{"compound": "CdTe (cadmium telluride)", "space_group": "P6₄22", "method": "r2SCAN+rVV10", "root-mean-square displacement of Cd along one axis at 0 K [Å]": 0.051, "root-mean-square displacement of Te along one axis at 0 K [Å]": 0.042}
{"compound": "elpasolite Cs₂F₆NaSc", "space_group": "Fm-3m", "method": "r2SCAN", "vib. free energy (50 K) [meV per atom]": 38, "vib. free energy (100 K) [meV per atom]": 34, "vib. free energy (200 K) [meV per atom]": 17, "vib. free energy (298 K) [meV per atom]": -11, "vib. free energy (600 K) [meV per atom]": -137, "vib. free energy (1000 K) [meV per atom]": -362}
{"compound": "honeycomb layered Co₂Na₃O₆Sb", "system": "at 600 K", "method": "r2SCAN+U", "lattice thermal conductivity (k_L) [W/(m K)]": 3.6, "phonon thermal conductivity of the isotopically pure crystal [W/(m K)]": 3.6, "phonon thermal conductivity κ_ph in grains of size 100 nm [W/(m K)]": 3.0, "lattice thermal diffusivity α_L [mm²/s]": 1.0, "ρc_v [MJ/(m³ K)]": 3.53, "specific-heat-weighted anharmonic phonon linewidth in percent of frequency": 4.6}
{"compound": "Mn₃Nb₆O₁₁", "space_group": "P-3m1", "system": "at 600 K", "method": "r2SCAN+U", "phononic part of the thermal conductivity for heat flow along the crystallographic a axis [W/(m K)]": 5.9, "b-axis lattice thermal conductivity [W/(m K)]": 5.9, "lattice thermal conductivity κ_l in the c direction [W/(m K)]": 5.0}
{"compound": "C₄Ni₃O₁₂Sr", "space_group": "R32", "method": "r2SCAN+U", "mean on-site interatomic force constant (IFC) for Sr [N/m]": 153, "mean on-site interatomic force constant (IFC) for Ni [N/m]": 184, "mean on-site interatomic force constant (IFC) for C [N/m]": 891, "mean on-site interatomic force constant (IFC) for O [N/m]": 410}
{"compound": "MgMnB2O5", "space_group": "P-1", "system": "at 600 K", "method": "r2SCAN+U", "lattice thermal conductivity (k_L) [W/(m K)]": 2.9, "phonon thermal conductivity of the isotopically pure crystal [W/(m K)]": 2.9, "phonon thermal conductivity κ_ph in grains of size 100 nm [W/(m K)]": 2.5, "lattice thermal diffusivity α_L [mm²/s]": 0.82, "ρc_v [MJ/(m³ K)]": 3.50, "specific-heat-weighted anharmonic phonon linewidth in percent of frequency": 4.6}
{"compound": "Sc3Cu4Si4", "space_group": "Immm", "method": "r2SCAN", "unscreened plasma energy ħω_pl [eV]": 3.2, "rms Fermi velocity [×10⁶ m/s]": 0.54, "total density of states at E_F (spin up + spin down) [per eV per atom]": 0.20, "λ": 0.14, "λ_tr": 0.15, "phonon energy at which the cumulative transport electron-phonon coupling reaches half its total [meV]": 24}
{"compound": "Ba₃O₄P₂Se₄", "space_group": "P-1", "system": "n-type carriers", "method": "r2SCAN+SOC", "Seebeck coefficient α for a doping density of 1e+18/cm³ at 600 K [μV/K]": -590, "Seebeck coefficient α for a doping density of 1e+19/cm³ at 600 K [μV/K]": -392, "Seebeck coefficient α for a doping density of 1e+20/cm³ at 600 K [μV/K]": -199, "Seebeck coefficient α for a doping density of 1e+21/cm³ at 600 K [μV/K]": -30}